First-principles data

Ag(100) [Fm-3m] with a Ta2C(01-11) [P-3m1] overlayer by r2SCAN+rVV10 -> work of separation 2.56 J/m², shortest distance across 2.34 Å, contact potential 0.147 eV
Ba3P4(110) [Fdd2] covered by FeAs2(101) [Pnnm] by r2SCAN+rVV10 with HSE06 band edges -> valence offset (film less substrate) 0.000191 eV, conduction offset (film less substrate) 0.253 eV
R-3 La4Ti3O12(10-14) on Fd-3m C(100) by r2SCAN+rVV10 -> shortest distance across 1.25 Å
TaN-terminated TaN(10−11) (tungsten carbide structure) with an In(101) overlayer by r2SCAN+rVV10 -> work of separation 1.89 J/m², work of adhesion (at most twice the metal's surface energy) 1.03 J/m², contact angle 0 degrees, spacing 2.31 Å
SrHBr(001) [P4/nmm] with an AlN(10-10) [P63mc] overlayer by r2SCAN+rVV10 -> work of separation 0.388 J/m², shortest distance across 2.62 Å, interface dipole 0.712 eV
LaPd3(110) [Pm-3m]/CaMg2Sb2(0001) [P-3m1] interface by r2SCAN+rVV10 with HSE06 band edges (remark: this method failed a lab check: a barrier's change between two metals on one substrate) -> electron barrier 0.978 eV, hole barrier 0.196 eV
MoSe2(0001) [P63/mmc] with a Ni3Ge(111) [Pm-3m] overlayer by r2SCAN+rVV10 (remark: this method failed a lab check: work of separation) -> work of separation 0.918 J/m²
Ta2O5(100) [C2/c] with a GaPO4(0001) [P3121] overlayer, lattice match 2 by r2SCAN+rVV10 -> work of separation 1.41 J/m², shortest distance across 1.80 Å, interface dipole 0.812 eV
Na2Se(110) [Fm-3m] covered by AlInP2(100) [P-4m2] [zincblende (110)] by r2SCAN+rVV10 with HSE06 band edges -> valence offset (film less substrate) 1.23 eV, conduction offset (film less substrate) 0.472 eV
W(110) [Im-3m] with a TiAlN2(001) [P4/mmm] [rock salt (100)] overlayer, lattice match 4 by r2SCAN+rVV10 -> work of separation 3.31 J/m², shortest distance across 2.41 Å, contact potential -3.31 eV
Sb2Te3(0001) [R-3m] with a NbSb2(20-1) [C2/m] overlayer by r2SCAN+rVV10 -> shortest distance across 3.19 Å, interface dipole 0.258 eV
GaSb(100) [F-43m] with a Cs2HgO2(001) [I4/mmm] overlayer by r2SCAN+rVV10 -> work of separation 0.560 J/m², shortest distance across 1.94 Å, interface dipole -4.04 eV
Pnma Ca2Si(011) on F-43m TiPtGe(110) by r2SCAN+rVV10 -> work of separation 2.23 J/m², shortest distance across 2.52 Å, interface dipole -2.01 eV
AlB2(0001) [P6/mmm] with an In(101) [I4/mmm] overlayer, lattice match 2 by r2SCAN+rVV10 -> work of separation 1.56 J/m², shortest distance across 2.44 Å, contact potential -2.05 eV
Ta3B2(111) [P4/mbm] with a Nb3B2(111) [P4/mbm] overlayer, lattice match 2 by r2SCAN+rVV10 -> work of separation 7.38 J/m², shortest distance across 1.87 Å, contact potential 0.528 eV
GaAs(111)B [F-43m] covered by AgScSe2(0001) [P-3m1] by r2SCAN+rVV10 with HSE06 band edges -> valence offset (film less substrate) -1.36 eV, conduction offset (film less substrate) -1.31 eV